Calculated properties

Q: What does GGA-PBEsol give for Li2TlAlSe4 (I-4) (-1% biaxial strain in the (001) plane)?
A: The ε(0) is 10.5.

Task: estimate the r²SCAN result for BaNbNO2 (P4mm).
Answer: ε(0) 35.5

Task: estimate the GGA-PBEsol result for Be3ZnCd2S4Se2 (P1).
Answer: ε(0) 9.6

Task: estimate the GGA-PBEsol result for RbLiZnO$_2$ (P3m1) (same cell size and shape as KLiZnO$_2$).
Answer: ε(0) 9.1

Task: estimate the r²SCAN result for Mg3Zn2S2SeTe2 (Cm).
Answer: ε(0) 8.4

Task: estimate the GAM result for wurtzite GaN (P63mc) (+1% biaxial strain in the (10-10) plane).
Answer: ε(0) 11.8
Experimentally, unstrained GaN (P63mc) has a static permittivity of 9 (300 K).

Task: estimate the r²SCAN result for BaZnTe2O7 (Ama2, no. 40) (at 2.5 GPa).
Answer: ε(0) 13.8

Task: estimate the r2SCAN+D4 result for ordered ZnS$_{0.75}$Se$_{0.25}$ (Pmm2).
Answer: ε(0) 8.7

Q: What does r²SCAN give for InAu2AsS4 (P1) (at 4 GPa)?
A: The ε(0) is 15.3.

Q: What does GGA-PBEsol give for K$_2$LaYO$_4$ (P2/m) ([010], [001] shear strain component = +3.38%)?
A: The ε(0) is 17.3.

Task: estimate the r2SCAN+D4 result for BaAgI$_3$ (C2/m).
Answer: ε(0) 8.1

Task: estimate the r²SCAN result for Sr$_2$HfSnO$_6$ (C2/m) (same cell size and shape as Sr$_2$TiSnO$_6$).
Answer: ε(0) 16.7

Task: estimate the r²SCAN result for AlSbO$_4$ (aluminum antimonate) (P3$_1$21).
Answer: ε(0) 5.5
When AlSbO4 (P42/mnm) is measured, the static permittivity is 6.3 (ceramic, at 4 GHz).

Task: estimate the r²SCAN result for yavapaiite-type BaHfP$_2$O$_8$ (+1.5% axial strain along [001] at fixed cross-section).
Answer: ε(0) 13.4

Task: estimate the GGA-PBEsol result for ordered Cd$_{0.25}$Zn$_{0.75}$S (Amm2).
Answer: ε(0) 9.4

Task: estimate the r2SCAN+D3(BJ)-ATM result for Sc$_2$AlF$_9$ (P$\bar{3}$m1) (ε$_{biax}$ = -0.8% in the (0001) plane).
Answer: ε(0) 6.4

Task: estimate the r2SCAN+D3(BJ)-ATM result for SrGa2O4 (Pnma).
Answer: ε(0) 14.6
In the lab, SrGa2O4 (phase not stated) shows a static permittivity of 9.2 (ceramic, at microwave frequency, sintered at 1275 C).

Q: What does GGA-PBEsol give for CsLi2BiBr6 (R-3) (+0.5% biaxial strain in the (10-10) plane)?
A: The ε(0) is 8.9.

Q: What does r²SCAN give for Rb$_2$PdTeSe (Imm2)?
A: The ε(0) is 9.6.

Q: What does r²SCAN give for BiInS3 (P21/m)?
A: The ε(0) is 37.0.

Task: estimate the GGA-PBEsol result for InGa$_2$Al$_2$As$_5$ (Imm2) (remark: doubtful).
Answer: ε(0) 14.5

Task: estimate the GGA-PBEsol result for CaMg$_2$AsP (P3m1) (1/1 superlattice).
Answer: ε(0) 15.3

Task: estimate the r²SCAN result for Rb$_4$AuI$_2$Cl (P2/m) (same cell size and shape as Cs$_4$AuI$_2$Cl).
Answer: ε(0) 8.4

Q: What does r²SCAN give for SrCaZrPbO6 (R3) (+1.6% uniaxial strain along [1-100], other dimensions held)?
A: The ε(0) is 22.9.